First-principles data

Q: What does HISS give for the (110) surface of HfTiMoNi (F-43m) (8.8 Å film) (remark: doubtful: it includes the strain energy of another functional's geometry)?
A: The surface formation energy is 2.41 J/m2.

Q: What does DFT-r2SCAN give for the (110) surface of cubic dilithium sulfide (10.1 Å film)?
A: The surface formation energy is 0.60 J/m2.

Task: estimate the TM result for the (110) surface of sodium ozonide (Imm2, #44) (13.4 Å film) (remark: doubtful: it includes the strain energy of another functional's geometry).
Answer: surface formation energy 0.17 J/m2

Task: estimate the DFT-HSE06 result for the (101) surface of dilithium oxide (P4₂/mnm, #136) (12.4 Å film).
Answer: surface formation energy 0.86 J/m2

Task: estimate the PET-OMat-S (machine-learned potential) result for the (100) surface of Ir5Co4 (I4/mmm) (7.8 Å film) (remark: not the ground state).
Answer: surface formation energy 2.65 J/m2

Task: estimate the r2SCAN+rVV10 result for the (010) surface of La₂AgSi (P2₁/m, #11) (6.6 Å film).
Answer: surface formation energy 1.09 J/m2

Q: What does r2SCAN+SOC give for the (110) surface of Mg₃Au₄Zn (P4/mmm, #123) (9.2 Å film) (remark: doubtful: it includes the strain energy of another functional's geometry)?
A: The surface formation energy is 0.90 J/m2.

Task: estimate the N12 result for the (100) surface of β-plumbic oxide (10.0 Å film).
Answer: surface formation energy 0.73 J/m2

Task: estimate the HISS result for the (110) surface of Pd₃Se (Cmcm, #63) (13.6 Å film) (remark: doubtful: it includes the strain energy of another functional's geometry).
Answer: surface formation energy 1.13 J/m2

Q: What does r2SCAN+SOC give for the (001) surface of yttrium hypocarbide (Fd3̄m, #227) (10.2 Å film)?
A: The surface formation energy is 0.92 J/m2.

Q: What does DFT-r2SCAN give for the (110) surface of Ti₆C₅ (C2/m, #12) (4.4 Å film)?
A: The surface formation energy is 3.04 J/m2.

Q: What does optPBE-vdW give for the (11-20) surface of B4P3As (P3m1) (8.1 Å film) (remark: doubtful: it includes the strain energy of another functional's geometry)?
A: The surface formation energy is 1.58 J/m2.

Task: estimate the DFT-r2SCAN result for the (001) surface of ZnSi₂O₅ (Cmcm, #63) (4.9 Å film).
Answer: surface formation energy 0.80 J/m2

Task: estimate the DFT-HSE06 result for the (110) surface of SnTe3 (P4/nmm) (9.3 Å film) (remark: doubtful: it includes the strain energy of another functional's geometry).
Answer: surface formation energy 0.15 J/m2

Q: What does DFT-PBEsol give for the (111) surface of Ti₆Sn₂O (Fm3̄m, #225) (14.3 Å film)?
A: The surface formation energy is 1.75 J/m2.

Q: What does PET-MAD-S 1.6 (machine-learned potential) give for the (110) surface of SrPbSe₂ (P4/mmm, #123) (12.3 Å film)?
A: The surface formation energy is 0.31 J/m2.

Task: estimate the BLYP result for the (110) surface of CoPTe (P2₁/c, #14) (12.2 Å film) (remark: doubtful: it includes the strain energy of another functional's geometry).
Answer: surface formation energy 0.57 J/m2

Q: What does PET-MAD-S 1.6 (machine-learned potential) give for the (001) surface of Ba₄GeBr₄ (C2/m, #12) (10.0 Å film)?
A: The surface formation energy is 0.12 J/m2.

Q: What does MACE-MPA-0 (machine-learned potential) give for the (110) surface of La₄CuZn (P4/mmm, #123) (5.2 Å film)?
A: The surface formation energy is 0.66 J/m2.

Q: What does DFT-r2SCAN give for the (101̄1) surface of barium silicide (P6/mmm, #191) (14.5 Å film) (remark: doubtful: the reference from which the result counts may be unsound)?
A: The surface formation energy is 0.36 J/m2.

Q: What does optPBE-vdW give for the (11-20) surface of Hf3N (P6322) (5.5 Å film) (remark: doubtful: it includes the strain energy of another functional's geometry)?
A: The surface formation energy is 2.55 J/m2.

Task: estimate the DFT-HSE06 result for the (010) surface of ScZrCoSi₂ (C2/m, #12) (7.7 Å film) (remark: doubtful: it includes the strain energy of another functional's geometry).
Answer: surface formation energy 2.48 J/m2

Task: estimate the MACE-MPA-0 (machine-learned potential) result for the (100) surface of MgHfZn (P4/nmm, #129) (9.6 Å film).
Answer: surface formation energy 1.26 J/m2

Task: estimate the DFT-PBEsol result for the (110) surface of RhCo₄ (I4/mmm, #139) (3.6 Å film).
Answer: surface formation energy 2.76 J/m2

Task: estimate the MACE-MPA-0 (machine-learned potential) result for the (010) surface of Rh₂Si (Pnma, #62) (7.8 Å film).
Answer: surface formation energy 2.20 J/m2

Task: estimate the DFT-PBEsol result for the (101̄0) surface of sodium azide (R3̄m, #166) (6.3 Å film).
Answer: surface formation energy 0.34 J/m2

Task: estimate the DFT-PBEsol result for the (010) surface of Pb₄SnS₄Se (Cm, #8) (6.3 Å film).
Answer: surface formation energy 0.51 J/m2

Q: What does DFT (LDA) give for the (010) surface of CsTl₄I₅ (Immm, #71) (10.6 Å film) (remark: doubtful: it includes the strain energy of another functional's geometry)?
A: The surface formation energy is 0.15 J/m2.

Q: What does DFT-PBEsol give for the (001) surface of Zr3Ti2N5 (I4/mmm) (11.1 Å film)?
A: The surface formation energy is 1.32 J/m2.

Q: What does DFT (LDA) give for the (001) surface of ScTi₃ (Pmmn, #59) (15.7 Å film) (remark: doubtful: it includes the strain energy of another functional's geometry)?
A: The surface formation energy is 1.79 J/m2.

Q: What does DFT-PBEsol give for the (112̄0) surface of Ga₄N₃P (R3m, #160) (8.3 Å film)?
A: The surface formation energy is 0.93 J/m2.

Q: What does DFT-HSE06 give for the (100) surface of TiPd₃ (I4/mmm, #139) (5.8 Å film) (remark: doubtful: it includes the strain energy of another functional's geometry)?
A: The surface formation energy is 1.95 J/m2.